Computed values

DFT-r2SCAN gives NbGe6 [P-1] a volume of 20.3 Å³ per atom.